Computed values

## (111) surface of silicon with one H atop every top-layer Si atom, etch step (*Si)GeH2Cl + HF(g) + H2O(g) → *SiH + GeH2ClF(g) + H2O(g) (HF breaking the last Ge-Si back bond, with H2O as the proton's relay), 1.15 nm² supercell
transition-state theory on ωB97M-V//r²SCAN+rVV10 with a CCSD(T) cluster correction results
remark: r2SCAN+rVV10 missed its lab check on barriers
log10 of the rate constant of crossing the barrier in s⁻¹ (from the adsorbed state, 25 °C): -24.8
log10 of the rate constant of crossing the barrier in s⁻¹ (from the adsorbed state, 250 °C): -9.5
log10 of the rate constant of crossing the barrier in s⁻¹ (from the adsorbed state, 600 °C): -1.5

## α-cristobalite SiO2(101) with 4.9 single silanols per nm², reaction O-TaCl4* + SiH4 → O-TaHCl3* + SiH3Cl (ligand swap with a co-reactant; following O-H* + TaCl5 → O-TaCl4* + HCl; the grafted Ta is bonded to one O and one OH of the surface), 1.63 nm² cell
transition-state theory on r²SCAN+rVV10 results
remark: not checked against measurements
log10 of the rate constant of crossing the barrier in s⁻¹ (from the adsorbed state, 300 °C): 2.7
log10 of the rate constant of crossing the barrier in s⁻¹ (from the adsorbed state, 400 °C): 4.0

## otherwise clean 1 ML Si/Ge(001)-(2×1), reaction Cl* + H* → HCl(g) (recombinative desorption) at neighbouring atoms of two dimers in one row (Si-Cl and Si-H), 2.56 nm² supercell
transition-state theory on rev-vdW-DF2//r²SCAN+rVV10 results
remark: r2SCAN+rVV10 missed its lab check on barriers; a state with two lone dangling bonds may have a lower, spin-polarized form; the products lie above the transition state; the saddle may be that of another motion
log10 of the rate constant of crossing the barrier in s⁻¹ (300 °C): -3.4
log10 of the rate constant of crossing the barrier in s⁻¹ (400 °C): -0.8
log10 of the rate constant of crossing the barrier in s⁻¹ (500 °C): 1.1